Computed values

According to transition-state theory on rev-vdW-DF2//r2SCAN+rVV10, HfCl4 adsorbed on a full inhibitor layer of 2,2,6,6-tetramethyl-3,5-heptanedione (enol) (bound by Hthd + OH* → C11H19O2* + H2O; 1.4 per nm²), less one molecule per cell, on amorphous SiO₂ with 4.1 OH per 100 Å² of surface (1.45 nm² cell) (remark: not checked against measurements; one patch of a glass that a learned potential made; the slab has a lower form; with estimated vibrations) has an Arrhenius E_des for intact molecular desorption at 250 °C of 1.20 eV, a log10 of the molecular desorption rate constant in s⁻¹ at 150 °C of 3.4, a log10 of the molecular desorption rate constant in s⁻¹ at 250 °C of 6.1 and a log10 of the molecular desorption rate constant in s⁻¹ at 350 °C of 8.0.

According to transition-state theory on ωB97M-V//r2SCAN+rVV10, acetic acid adsorbed on amorphous Si₃N₄ surface with 4.3 NH₂ nm⁻² and 4.3 NH nm⁻² (1.16 nm² cell) (remark: not checked against measurements; one patch of a glass that a learned potential made; the slab has a lower form) has an Arrhenius E_des for intact molecular desorption at 250 °C of 0.87 eV, a log10 of the molecular desorption rate constant in s⁻¹ at 150 °C of 7.8, a log10 of the molecular desorption rate constant in s⁻¹ at 250 °C of 9.8, a log10 of the molecular desorption rate constant in s⁻¹ at 350 °C of 11.1 and a log10 of the molecular desorption rate constant in s⁻¹ at 450 °C of 12.1.

At the transition-state theory on optB88-vdW//r2SCAN+rVV10 level, dimethylbis(methylcyclopentadienyl)hafnium adsorbed on a full inhibitor layer of butanethiol (bound by BuSH + OH* → C4H9S* + H2O; 3.3 per nm²) on amorphous HfO2 with 6.7 OH per nm² (1.19 nm² cell) (remark: not checked against measurements; one patch of a glass that a learned potential made; with estimated vibrations) shows an Arrhenius E_des for intact molecular desorption at 250 °C of 0.97 eV, a log10 of the molecular desorption rate constant in s⁻¹ at 150 °C of 6.7, a log10 of the molecular desorption rate constant in s⁻¹ at 250 °C of 9.0 and a log10 of the molecular desorption rate constant in s⁻¹ at 350 °C of 10.5.

At the transition-state theory on optB88-vdW//r2SCAN+rVV10 level, tetrakis(dimethylamido)hafnium adsorbed on a full inhibitor layer of benzotriazole (bound by benzotriazole → C6H5N3*; 1.9 per nm²) on bare Ru(0001) (1.57 nm² cell) (remark: not checked against measurements; with estimated vibrations) shows an Arrhenius E_des for intact molecular desorption at 250 °C of 1.38 eV, a log10 of the molecular desorption rate constant in s⁻¹ at 150 °C of 7.1, a log10 of the molecular desorption rate constant in s⁻¹ at 250 °C of 10.3 and a log10 of the molecular desorption rate constant in s⁻¹ at 350 °C of 12.4.

According to transition-state theory on r2SCAN+rVV10, MoCl5 adsorbed on a full inhibitor layer of (dimethylamino)dimethyl(octyl)silane (bound by SiMe2(nOct)(NMe2) → SiC11H26N* + CH3*; 1.3 per nm²), less one molecule per cell, on clean (110) surface of tungsten (1.48 nm² cell) (remark: not checked against measurements; the inhibitors move aside, over an unknown barrier; with estimated vibrations) has an Arrhenius E_des for intact molecular desorption at 400 °C of 6.77 eV, a log10 of the desorption prefactor of the molecularly adsorbed species in s⁻¹ at 400 °C of 18.7, a log10 of the molecular desorption rate constant in s⁻¹ at 250 °C of -46.5, a log10 of the molecular desorption rate constant in s⁻¹ at 400 °C of -32.0 and a log10 of the molecular desorption rate constant in s⁻¹ at 550 °C of -22.8.

At the transition-state theory on rev-vdW-DF2//r2SCAN+rVV10 level, CF3COOH adsorbed on clean (100)-oriented TiN surface (1.16 nm² cell) (remark: not checked against measurements) shows an Arrhenius E_des for intact molecular desorption at 250 °C of 1.21 eV, a log10 of the molecular desorption rate constant in s⁻¹ at 150 °C of 3.8, a log10 of the molecular desorption rate constant in s⁻¹ at 250 °C of 6.6, a log10 of the molecular desorption rate constant in s⁻¹ at 350 °C of 8.5 and a log10 of the molecular desorption rate constant in s⁻¹ at 450 °C of 9.8.

At the transition-state theory on optB88-vdW//r2SCAN+rVV10 level, MoCl5 adsorbed on a full inhibitor layer of CF3C2H4SH (bound by CF3C2H4SH + OH* → C3H4SF3* + H2O; 2.7 per nm²) on amorphous Al₂O₃ with 7.2 OH per 100 Å² of surface (1.11 nm² cell) (remark: not checked against measurements; one patch of a glass that a learned potential made; the slab has a lower form; with estimated vibrations) shows an Arrhenius E_des for intact molecular desorption at 400 °C of 1.90 eV, a log10 of the molecular desorption rate constant in s⁻¹ at 250 °C of 1.1, a log10 of the molecular desorption rate constant in s⁻¹ at 400 °C of 5.2 and a log10 of the molecular desorption rate constant in s⁻¹ at 550 °C of 7.8.

At the transition-state theory on optB88-vdW//r2SCAN+rVV10 level, MoCl5 adsorbed on a full inhibitor layer of trimethoxy(propyl)silane (bound by Si(nPr)(OMe)3 → SiC5H13O2* + CH2O* + ½ H2; 2.0 per nm²), less one molecule per cell, on clean (110) surface of molybdenum (1.54 nm² cell) (remark: not checked against measurements; its electronic state is in doubt; with estimated vibrations) shows an Arrhenius E_des for intact molecular desorption at 400 °C of 6.56 eV, a log10 of the molecular desorption rate constant in s⁻¹ at 250 °C of -45.2, a log10 of the molecular desorption rate constant in s⁻¹ at 400 °C of -31.1 and a log10 of the molecular desorption rate constant in s⁻¹ at 550 °C of -22.1.